DFT results

r²SCAN+U run on BiFe2InO6 in R3 finished: stiffness matrix element C11 = 294 GPa, stiffness matrix element C12 = 148 GPa, stiffness matrix element C13 = 94.0 GPa, stiffness matrix element C33 = 201 GPa, stiffness matrix element C44 = 64.2 GPa, stiffness matrix element C14 = 8.6 GPa
r²SCAN run on Au6Sn12Ge in R-3 finished: bare plasma frequency ωpl = 3.75 eV, Fermi velocity vF (rms) = 6.55 ×10⁵ m/s, figure of merit ρ0λ = 24.5 ×10⁻¹⁶ Ω m², lowest plasma frequency ωp = 3.63 eV, plasma frequency along the direction where it is highest = 3.99 eV, resistivity–mean free path product along the best axis = 22.0 ×10⁻¹⁶ Ω m²
r²SCAN+rVV10 run on PrYCl3 in C2/m finished: enthalpy of formation = -2.23 eV per atom
r²SCAN+rVV10 run on CsLa2CuS4 in Cmcm finished: E_above_hull = 0.0 meV atom⁻¹, energy of cohesion = 5.18 eV per atom, density = 4.65 g cm⁻³
r²SCAN run on YPt2Si2 in P4/nmm finished: zz component of the Y electric-field-gradient tensor in its principal axis system = 2.59 ×10²¹ V/m², EFG asymmetry parameter η at the Y site = 0.00
r²SCAN run on Ag3In2Sn in Cmcm finished: 4d-projected local density of states at the Fermi level per eV per silver atom = 0.056, 5s-projected local density of states at the Fermi level per eV per indium atom = 0.12, 5p-projected local density of states at the Fermi level per eV per indium atom = 0.48, 5s-projected local density of states at the Fermi level per eV per tin atom = 0.087, 5p-projected local density of states at the Fermi level per eV per tin atom = 0.53
r²SCAN run on V2RuIr5 in Amm2, 193Ir Mössbauer effect finished: ⟨δ⟩ relative to Ir metal = 0.87 mm/s
r²SCAN run on SrSi in Immm finished: maximum ρλ over the transport axes = 150 ×10⁻¹⁶ Ω m², transport spin polarization = -11 %
r²SCAN run on HfZrRhIr in F-43m finished: electronic DOS at the Fermi energy = 0.85 per eV per atom
r²SCAN run on Y2Ni2Al in Immm finished: bare Drude plasma energy = 3.91 eV, smallest principal Drude plasma energy ħω_p = 2.73 eV, lowest plasmon excitation energy = 13.96 eV, quasi-static Q_LSPR (−ε1/ε2) at 633 nm = 0.16, solar energy absorption of an opaque layer = 39 %, T_vis of a 10 nm film = 27 %
HSE run on W2MoSe6 in P-6m2 finished: calculated minimum vertical gap between the valence and conduction bands = 1.68 eV, calculated energy gap including spin-orbit interaction = 1.34 eV, calculated min. direct gap (incl. SOC) = 1.34 eV
r²SCAN run on YMgPdGa in F-43m finished: stiffness matrix element C11 = 106 GPa, stiffness matrix element C12 = 69.7 GPa, stiffness matrix element C44 = 30.6 GPa
r²SCAN run on osmium disilicide (OsSi2) in C2/m finished: average Bader charge of Os = -1.44 e, average Bader charge of Si = 0.72 e
r²SCAN run on Zr2TaIn in P4/mmm finished: cell volume per atom = 21.3 Å3/atom
r²SCAN run on Mg5RhIr2 in Pbam finished: Mg–Rh nearest-neighbor distance = 2.58 Å, Mg–Ir nearest-neighbor distance = 2.71 Å
r²SCAN run on BaSrSn6 in P-6m2 finished: shortest Sn–Sn bond length = 3.08 Å, Ba–Sn nearest-neighbor distance = 3.63 Å, Sr–Sn nearest-neighbor distance = 3.63 Å